compound & space group & system & method & result \\
\hline
LuScAl$_2$O$_6$ & I$\bar{4}$2m & - & SevenNet-l3i5+D3(BJ) (machine-learned potential) & volume 9.6 Å³ per atom \\
Na$_6$AsPSe$_8$ & P$\bar{4}$ & +1.5% (001) biaxial strain & DFT (PBEsol) & strain normal to the (001) plane -1.135 % \\
TiZr$_2$TaSe$_8$ & C2/m & -1.5% (100) biaxial strain & PBE+D3(BJ) & lattice constant a 24.96 Å; lattice constant b 3.543 Å; lattice constant c 6.139 Å; density 6.583 g/cm³; mean distance to the nearest neighbour 2.615 Å; shortest distance from Se to its first shell of neighbours 2.569 Å \\
HfZr$_3$O$_8$ & P$\bar{4}$m2 & - & GW (G0W0 from PBE) & calculated band gap 5.69 eV \\